Simulation summary

transition-state theory on r²SCAN+rVV10 predicts that the reaction Si-O + H2 → Si-H + H-O of one molecule with one Si-O bond in Si$_{32}$C$_{16}$O$_{48}$H$_{32}$ supercell representing OSG (SiCOH) with one CH$_{2}$ bridge per three oxygen bridges (single site chosen for a low-energy transition state: bond length 1.63 Å, Si under attack with 3 O and 1 C neighbors, departing O with 2 Si neighbors and a bond angle of 138°) (remark: not checked against measurements; the glass is a bond-switching model; no tunnelling or back reaction) has a pre-exponential factor including the ZPE term at 25 °C (log10 of the value in s⁻¹) of 9.4, a log10 of the rate constant in s⁻¹ from the pre-reaction complex at 400 °C of -7.7, a log10 of the rate in s⁻¹, normalized per bond, at the equilibrium gas loading for 1 bar and 400 °C of -10.1, a pre-exponential factor including the ZPE term at 400 °C (log10 of the value in s⁻¹) of 9.4, a log10 of the rate constant in s⁻¹ from the pre-reaction complex at 900 °C of -0.6 and a log10 of the rate in s⁻¹, normalized per bond, at the equilibrium gas loading for 1 bar and 900 °C of -3.0.
r²SCAN+rVV10 gives one NO molecule in a-SiO$_{2}$ (at the transition state in the bottleneck of one simulation cell, within a ring of 8 Si and 8 O, centered 2.04 Å from the nearest atom of the unperturbed glass, shortest contact N···O 2.47 Å) (remark: a learned potential made the glass; the search can miss sites where the gas takes an electron or reacts) a guest harm. vib. freq. (highest, glass fixed) of 1960 cm-1, a 2nd highest harmonic frequency of the guest (host atoms fixed) of 270 cm-1, a 3rd highest harmonic normal-mode frequency of the gas species with the glass network fixed of 230 cm-1, a 4th highest harmonic frequency from the guest-only partial Hessian of 180 cm-1 and a 5th highest harmonic frequency from the guest-only partial Hessian of 120 cm-1.
r²SCAN+rVV10 predicts that a free-standing (110) slab of monoclinic (P21/c) HfO$_{2}$ with 5 cation layers (before adsorption) (remark: this method missed its lab check) has a percent change in the distance between cation planes 1 and 2 with respect to the bulk (counting from the side with the higher vacuum level) of -11.4 %, a percent change in the distance between cation planes 2 and 3 with respect to the bulk (counting from the side with the higher vacuum level) of 5.6 %, a percent change in the distance between cation planes 3 and 4 with respect to the bulk (counting from the side with the higher vacuum level) of 4.1 % and a percent change in the distance between cation planes 4 and 5 with respect to the bulk (counting from the side with the higher vacuum level) of -13.9 %.
PBEsol on HSE06 geometries predicts that a Sb dopant on a Ga site (Sb$_\text{Ga}$) in wurtzite gallium mononitride (charge +1, spin 1/2, about C3v symmetry, nucleus: Sb with 4 N at 2.07 to 2.12 Å, part of the defect, 2.12 Å from the atom with the most spin) (remark: the isotropic part lacks core polarization; in a test radical the isotropic part was over 25% off the all-electron value) has an isotropic ¹²¹Sb hyperfine coupling constant of 8319 MHz and an anisotropic HFCC A$_{dip}$(¹²¹Sb) (with A∥ = A$_{iso}$ + 2A_dip) of -1.20 MHz.
B2GP-PLYP-D3(BJ)//ωB97X-D3(BJ) predicts that the gas-phase ion-pair formation e⁻ + C6H5Br → C6H4Br⁺ (SMILES Brc1[c]cccc1) + H⁻ + e⁻ (parent molecule: bromobenzene) (remark: not checked against measurements) has a thermochemical threshold E$_{th}$(0 K) of 12.82 eV.
r²SCAN+rVV10 gives an orthorhombic (Pca2_1) Hf$_{0.5}$Zr$_{0.5}$O$_{2}$(001) ferroelectric capacitor with Pt(111) electrodes at zero bias (8 cation planes thick, ordered alloy, fcc Pt strained to fit the film, abrupt single-domain model, polarization counted from cubic fluorite, polarized from bottom to top, with one O moved from the film's outermost layer into the electrode at the top interface, one per 53 Å², neutral cell, planes counted from the interface that the polarization points away from) (remark: not checked against measurements; the electrode is strained by up to 5.7%) a layer-averaged cation Bader charge (cation layer 7) of 2.67 e and a layer-averaged cation Bader charge (cation layer 8) of 2.44 e.
PBEsol predicts that monoclinic gallium sesquioxide (C2/m) (β-Ga2O3 type, a > c > b, monoclinic angle 104°, pure shear stress on the (100) plane in the [001] direction) has a true shear stress at a shear strain of 1.4% of 1.04 GPa, a true shear stress at a shear strain of 3.5% of 2.63 GPa, a true shear stress at a shear strain of 7% of 5.31 GPa, a true shear stress at a shear strain of 10.5% of 7.99 GPa, a true shear stress at a shear strain of 14% of 10.6 GPa and a true shear stress at a shear strain of 17.5% of 13.0 GPa.
optB88-vdW//rev-vdW-DF2 predicts that a layer of NH$_{3}$ adsorbed on the nitrogen-terminated (10-11) face of epsilon-TaN (lateral cell area: 1.12 nm²) (remark: not checked against measurements) has a ΔE$_{ads}$ per adsorbate (mean, 0.9 nm^-2, negative = exothermic) of -1.72 eV, a ΔE$_{ads}$ per adsorbate (mean, 3.6 nm^-2, negative = exothermic) of -1.55 eV, a ΔE$_{ads}$ per adsorbate (mean, 4.5 nm^-2, negative = exothermic) of -1.29 eV and a ΔE$_{ads}$ per adsorbate (mean, 5.4 nm^-2, negative = exothermic) of -1.11 eV.
RPBE//rev-vdW-DF2 predicts that H abstraction from adsorbed BHOC(CH$_{3}$)(CHC(CH$_{3}$)(O)), giving BOC(CH$_{3}$)(CHC(CH$_{3}$)(O))* + H*, on Ir(211) has a reaction barrier measured from the adsorbed reactant of 0.31 eV.
r²SCAN gives a Ga atom (bonded to 5 O at 1.86 to 2.28 Å) in amorphous In-Ga-Zn oxide (In:Ga:Zn = 2:2:1) (defect-free, quenched sample 4) (remark: such values missed their lab check; a learned potential made the glass) a ⁷¹Ga C_Q of 14.3 MHz and an electric field gradient asymmetry parameter of 0.68.
ωB97X-D3(BJ) predicts that gaseous Si3H8⁺ (doublet, cation of: trisilane) has a ZPE of 1.798 eV.
rev-vdW-DF2//r²SCAN+rVV10 gives the removal of one surface atom as Mo(g) on bare Mo(110) following nitrogen adsorption, 14.3 × 10¹⁴ cm⁻² N added (A = 0.84 nm² per surface cell) (remark: not checked against measurements; a rebuilt layer, which a real surface needn't reach; an upper bound) an energy required for removal at the least strongly held site found, any ligands being taken from the surface of 7.39 eV.
HSE06 (partly with r²SCAN force constants) + T-matrix and Boltzmann transport gives a F dopant on a P site (F$_\text{P}$) in zinc blende indium monophosphide (F-43m) (1E20 defects/cm3 of charge +2, F relaxes away from the ideal site, phonon scattering by carriers not included) (remark: the same calculation in r2SCAN missed its lab check on dopants that give free carriers; the defect's scattering is probably a little low; rough, as a distortion around the defect is nearly unstable) a k$_{L}$ (T = 300 K, boundary scattering length 20 nm) of 3.28 W/m·K, a k$_{L}$ (T = 300 K, boundary scattering length 100 nm) of 5.72 W/m·K and a k$_{L}$ (T = 300 K, boundary scattering length 1000 nm) of 8.60 W/m·K.
rev-vdW-DF2//r²SCAN+rVV10 gives TiCl4 adsorbed on a full inhibitor layer of (dimethylamino)trimethylsilane (bound by SiMe3(NMe2) → SiC5H14N* + ½ H2; 1.9 per nm²), less one molecule per cell, on bare Ru(0001) slab (slab cell with a surface area of 1.57 nm²) (remark: not checked against measurements) a molecular E$_{ads}$, negative for exothermic adsorption of -3.12 eV.
PBE0-D3(BJ)//ωB97X-D3(BJ) gives the gas-phase dissociative ionization e⁻ + GeH3(OMe) → GeH3⁺ + OCH3 + 2 e⁻ (remark: not checked against measurements) a thermochemical threshold E$_{th}$(0 K) of 11.50 eV.
detailed balance with unit sticking on optB88-vdW//rev-vdW-DF2 gives 1,3-CHD(ads) on W(110) (chd: 1,3-cyclohexadiene) (remark: the same calculation in rev-vdW-DF2 missed its lab check on binding energies) a log10 k$_{des}$(200 °C) in s⁻¹ of -8.5, a log10 k$_{des}$(300 °C) in s⁻¹ of -3.9 and a log10 k$_{des}$(400 °C) in s⁻¹ of -0.6.
r²SCAN gives the 11 non-hydroxyl O atoms (those within 4 Å of the defect) at interstitial H (charge +1; as a hydroxyl; nearest metals In at 2.7 Å, In at 2.8 Å, In at 2.8 Å, Ga at 3.0 Å and In at 3.2 Å) in amorphous In-Ga oxide (In:Ga = 3:1) (remark: not checked against measurements; a learned potential made the glass; includes a lasting rearrangement of the glass; without the cell's charged background, about 0.2 eV higher per unit of positive charge) an average initial-state O 1s core-level binding energy shift relative to the same atoms in the defect-free structure of -0.02 eV.
transition-state theory on HSE06-D3(BJ)//r²SCAN+rVV10 predicts that the reaction NH2* + H2S → SH* + NH3 (surface group's replacement) on β-Si$_{3}$N$_{4}$(10-10) with 4.5 surface NH$_{2}$ and 4.5 surface NH species per square nanometre (lateral cell area of 1.32 nm²) (remark: not checked against measurements) has a log10(k/s⁻¹) from an intermediate at 300 °C of 3.0 and a log10(k/s⁻¹) from an intermediate at 400 °C of 4.4.
rev-vdW-DF2 predicts that Ni/Si-terminated NiSi(111) with adsorbed CH$_{2}$CHCH$_{2}$ has a smallest bond length between C of the adsorbate and Si of the surface of 1.92 angstrom, an internal C-H bond length of the adsorbate of 1.10 angstrom and a d$_{max}$(C-C) within the adsorbate of 1.54 angstrom.
PBEsol on HSE06 geometries gives N on O's site in alpha-quartz GeO2 (P3121) (charge 0, spin 1/2, about C1 symmetry, nucleus: O with 2 Ge at 1.74 Å, 2.96 Å from the atom with the most spin) a ¹⁷O isotropic hyperfine coupling constant of -4.48 MHz, an electron–nuclear dipolar coupling constant T for ¹⁷O (A∥ = A$_{iso}$ + 2T) of -1.90 MHz, a quadrupolar coupling constant χ of oxygen-17 of -7.39 MHz and an integrated spin magnetization in the atom's Voronoi volume of 0.011 electrons.
ωB97M-V/SMD//B3LYP-D4 gives the third transition state in the aqueous cleavage of the Si-Ge bond of Si(GeH3)2(OH)-GeH3 (a cluster model of SiGe) by F⁻ (3 further explicit waters, etchant at 1 mol/L, associative path; at this point: H transfer) a partial charge on the central Si from IAO population analysis of 1.17 e and a q$_{IAO}$(leaving Ge) of -0.14 e.
r²SCAN with HSE06 band edges + a polaron self-interaction correction predicts that P on C's site in Si2CN4 (Aea2) (remark: the host's gap may be too narrow; this method missed its lab check) has an acceptor level (0/1−) above E$_{v}$ of 2.91 eV and an acceptor level (0/1−) below E$_{c}$ of 2.86 eV.
r²SCAN+rVV10//rev-vdW-DF2 predicts that the reaction Cu(dmap)2(g) → Cu(s) + 3 C(s) + CO2(g) + N2(g) + 6 CH4(g) (dmap: 1-dimethylamino-2-propoxide) (remark: this method missed its lab check, putting depositions too far uphill) has an electronic energy of reaction of -3.74 eV, a free energy of reaction, ΔG$_{r}$, at 200 °C and a partial pressure of 1 bar for each gas of -9.24 eV, a free energy of reaction, ΔG$_{r}$, at 300 °C and a partial pressure of 1 bar for each gas of -10.25 eV and a free energy of reaction, ΔG$_{r}$, at 400 °C and a partial pressure of 1 bar for each gas of -11.26 eV.
r²SCAN+rVV10 gives a loss peak (mostly the Si-H stretch of SiH bonded to three Si) in the infrared difference spectrum (after less before, reacting groups only, field normal to the surface, 20 cm-1 line width) of the step N-H* + MoO2Cl2 → N-MoO2Cl* + HCl on (NH$_{2}$ + H)/Si(100)-(2×1) with one pair on every dimer and all pairs oriented alike along the row (A$_{cell}$ = 1.2 nm²) (remark: not checked against measurements; this method's intensities are noisy on Si and Ge, and weak ones by twofold or more; the product may have lower forms) an infrared (IR) absorption intensity lost per simulation cell, as for one line of the same height of 46 km/mol.
transition-state theory on rev-vdW-DF2//r²SCAN+rVV10 gives WCl5 adsorbed on a full inhibitor layer of acetic acid (bound by AcOH + OH* → C2H3O2* + H2O; 5.4 per nm²) on amorphous Al2O3 with 7.2 OH per nm² (1.11 nm² cell, gas at 10 Pa) (remark: not checked against measurements; one patch of a glass that a learned potential made; the reference layer relaxed to a lower form; the slab has a lower form; with estimated vibrations) a log10 of the equilibrium fractional coverage by the intact molecule at 400 °C, ignoring reactions of -7.1.
HSE06 on r²SCAN geometries predicts that a Zn atom (neighbours O at 1.97, 1.98 and 2.01 Å; nearest metal Zn at 2.74 Å; 1.86 Å from the defect) with the most spin in its sphere at an O vacancy (charge +1; the missing O was bonded to 1 In, 1 Ga and 2 Zn; nearest metals Zn at 1.9 Å, Zn at 1.9 Å, In at 2.2 Å, Ga at 2.9 Å and Ga at 3.6 Å) in amorphous indium gallium zinc oxide with an atomic ratio of In:Ga:Zn = 1:1:2 (remark: a learned potential made the glass; it may ionize in a larger cell; this form is never the stable one in HSE06) has a spin-up minus spin-down s-electron count in the atomic PAW sphere of 0.058 electrons, a n$_{p}$↑ − n$_{p}$↓ within the atomic PAW sphere of 0.050 electrons and a d-orbital spin population in the atom's PAW sphere of 0.007 electrons.
r²SCAN+rVV10 on r²SCAN geometries gives interstitial Ga in H-free amorphous SiOC at 9% C (charge state 0, averaged over the lowest-energy site in each cell) (remark: not checked against measurements; the glass is a bond-switching model) a dissolution energy relative to bulk Ga of 1.44 eV and a solution energy relative to a free gallium atom of -1.59 eV.
PBEsol on HSE06 geometries gives a C dangling bond (backed by three Si, a C adatom over a second-layer C) (charge +1; at the interface at the Si face (0001) of 4H-SiC; nearest its centre are C at 0.0 Å, C at 1.7 Å and Si at 1.9 Å) in a stack of nitrided 4H-SiC/SiO$_{2}$ stack with (0001) and (000-1) interfaces (remark: atoms' shifts narrowly missed their lab check; one small model of the interface) a Si 2p ΔBE due to the defect (initial state, single atom, r = 3.5 Å from the defect centre) of 1.24 eV, a mean defect-induced chemical shift of the silicon 2p binding energy (initial state, 2 atoms at 3.6 Å from the defect centre) of 0.52 eV, a Si 2p ΔBE due to the defect (initial state, single atom, r = 3.7 Å from the defect centre) of 0.53 eV and an O 1s ΔBE due to the defect (initial state, single atom, r = 3.7 Å from the defect centre) of 0.44 eV.
HSE06 on r²SCAN geometries gives a Ga atom (bonded to 5 O at 1.88 to 2.01 Å) (the lower in coupling of 2 such) in a-GaZnO (Ga:Zn = 5:1) (defect-free quenched configuration #1) (remark: such values missed their lab check; a learned potential made the glass) a ⁷¹Ga C_Q of -17.1 MHz.
ωB97M-V/SMD//B3LYP-D4 gives the aqueous cleavage of the Si-N bond of Si(NH2)(OH)2-NHSiH3 (a cluster model of silicon nitride) by H3PO4 (3 further explicit waters, etchant at 1 mol/L, associative path) (remark: this method missed its lab check) a relative Gibbs energy of the post-reaction complex (25 °C, separated reactants as zero) of -23.3 kJ/mol.
HSE06 ΔSCF on r²SCAN+rVV10 geometries predicts that a surface Zn atom (bonded to 2 O, and to Ru of the adsorbate; 0.9 Å below the adsorbate-free surface's top heavy atom) beside intact adsorbed Ru(EtCp)2 on clean surface of InGaZnO$_{4}$ in the amorphous phase (areal coverage of 0.86 per square nanometer) (remark: its lab check passed, but had no case like this; one small patch, and a learned potential made the glass; its calibration, in a metal, may not carry over; a bond of the surface opens) has a binding energy E$_{b}$ of the zinc 2p3/2 level with respect to the vacuum level of the surface without adsorbates (calibrated to one measured line) of 1027.75 eV.
scalar-relativistic MP2 predicts that a neutral V atom interacting with a neutral Pd atom in vacuum (lowest state found, impact parameter b = 0, vs. E$_{cm}$) (remark: not checked against measurements; far from CCSD(T), as second order isn't enough) has a closest-approach distance at 3 eV of 1.572 angstrom and a closest-approach distance at 10 eV of 1.428 angstrom.